Calculated properties

Q: What does r²SCAN+rVV10, with independent particles give for AgAsSe (Pnma)?
A: The film extinction coefficient at 193 nm is 1.48, the thin-film refractive index (n) at λ = 193 nm is 2.02 and the absorber thickness for OD = 3 at λ = 193 nm is 71 nm.

Q: What does r²SCAN, with independent particles give for bcc Fe (Im3̄m)?
A: The film extinction coefficient at 193 nm is 1.56, the thin-film refractive index (n) at λ = 193 nm is 0.81 and the absorber thickness for OD = 3 at λ = 193 nm is 74 nm.

Task: estimate the r²SCAN with the gap of HSE06, with independent particles result for barium indium osmium oxide (Ba₂InOsO₆) (Fm3̄m).
Answer: film extinction coefficient at 193 nm 0.53 and thin-film refractive index (n) at λ = 193 nm 2.18

Q: What does r²SCAN+U with the gap of HSE06, with independent particles give for zinc vanadium oxide (Zn₂V₄O₉) (P1̄)?
A: The film extinction coefficient at 193 nm is 1.11 and the thin-film refractive index (n) at λ = 193 nm is 2.48.